Calculated properties

- FePtPaO₆ (P3̄1c): r²SCAN+U electron DOS effective mass 9.1 m0, effective density of states in the conduction band at room temperature 6.9e+20 cm⁻³, gap to the next-higher conduction band in the same spin channel 0.00 eV, hole effective mass 3.6 m0, DOS effective mass m*_DOS (holes) 8.3 m0, effective density of states in the valence band at room temperature 6e+20 cm⁻³
- LiFeBr4 (I-4): r²SCAN+U+rVV10 net spin moment 0.00 μB/atom
- NH₄TcO₄ (I4₁/a): r²SCAN+rVV10 Pugh's ductility index (B/G) 2.61, longitudinal sound velocity v_L 3.85 km/s, transverse sound velocity 1.94 km/s, Debye velocity 2.17 km/s, T_D 296 K, glass limit of κ_lat 0.90 W m⁻¹ K⁻¹
- C₆H₄Au₂Cl₆N₂S₂ (C2/c): r²SCAN+rVV10 H 1s orbital occupancy per atom 0.6, DOS-weighted average of E − E_VBM over occupied H 1s states -6.80 eV, S 3p orbital occupancy per atom 3.6, DOS-weighted average of E − E_VBM over occupied S 3p states -3.65 eV, Cl 3p orbital occupancy per atom 5.4, DOS-weighted average of E − E_VBM over occupied Cl 3p states -1.86 eV
- CsRbAs₂P (Fmmm): r²SCAN+rVV10 energy separation between the two highest valence bands 0.55 eV
- Hf₅Fe₄Zn (P4/mmm): r²SCAN net spin moment 0.00 μB/atom
- Mg4VRh5 (P4/mmm): r²SCAN mean-field ordering temperature 87 K, Curie–Weiss temperature 87 K, magnon bandwidth 112 meV
- NaCaHoH₆ (P6̄): r²SCAN average electron effective mass 1.00 m0
- Cs2AuCl5 (I4mm): r²SCAN+rVV10 electric field gradient V_zz at Cs 8.98 ×10²¹ V/m², asymmetry parameter of the electric field gradient at Cs 0.42, abs(C_Q) for Cs 0.745 MHz, max. NQR freq. (Cs) 0.157 MHz
- Sc₃RhGa₂AlGe₂ (Amm2): r²SCAN Ga 4p orbital occupancy per atom 2.3, occupied Ga 4p band center relative to the Fermi level -4.02 eV, Al 3p orbital occupancy per atom 2.2, occupied Al 3p band center relative to the Fermi level -4.14 eV, Ge 4s orbital occupancy per atom 1.3, occupied Ge 4s band center relative to the Fermi level -9.52 eV
- MgCr₂O₇ (P2₁): r²SCAN average Bader volume per Mg atom 4.9 Å³, average Bader volume per Cr atom 7.3 Å³, average Bader volume per O atom 16.8 Å³
- LiPdGa₂ (Fm3̄m): r²SCAN unscreened plasma frequency 7.32 eV, rms Fermi velocity ⟨v_F²⟩^(1/2) 12.1 ×10⁵ m/s, λ × ρ_0 11.4 ×10⁻¹⁶ Ω m²